Crystal  Space group  System  Functional  Result
ordered Ge0.25Si0.75  Cmcm  +4.5% uniaxial strain parallel to [001]  DFT (r2SCAN)  lattice parameter a 7.752 angstrom; b-axis lattice constant 10.80 angstrom; lattice parameter c 4.059 angstrom; mass per unit volume 3.067 g cm⁻³; mean nearest-neighbour (NN) spacing 2.365 angstrom; smallest first-neighbour distance of germanium 2.407 angstrom
HfNb4C5  R-3m  +1.2% biaxial strain in the (0001) plane  DFT (PBE)  lattice parameter a 3.232 angstrom; lattice parameter c 38.75 angstrom; mass per unit volume 8.673 g cm⁻³; mean nearest-neighbour (NN) spacing 2.260 angstrom; smallest first-neighbour distance of niobium 2.242 angstrom; maximum first-shell bond length around niobium 2.278 angstrom
In2GaSb3  P3m1  -  DFT (PBE)  lattice parameter a 4.602 angstrom; lattice parameter c 11.25 angstrom; mass per unit volume 5.348 g cm⁻³; mean nearest-neighbour (NN) spacing 2.784 angstrom
TaSbO5  I4mm  -  DFT (PBE)  lattice parameter a 5.323 angstrom; lattice parameter c 9.296 angstrom; mass per unit volume 4.825 g cm⁻³; mean nearest-neighbour (NN) spacing 1.908 angstrom; smallest first-neighbour distance of oxygen 1.869 angstrom; maximum first-shell bond length around oxygen 1.935 angstrom